At the PET-OMat-S (machine-learned potential) level, ordered BaGa₀.₅Al₀.₅ (space group #160) shows a lowest optical phonon at the zone centre (negative if imaginary) of 48.44 cm⁻¹.
At the DFT-HSE06 level, Lu4NO3 (space group Pm-3m) shows a Poisson's ratio (Hill average) of 0.239, a longitudinal speed of sound in a polycrystal of 5.011 km/s, a transverse speed of sound in a polycrystal of 2.936 km/s and an elastic Debye temperature of 412.7 K.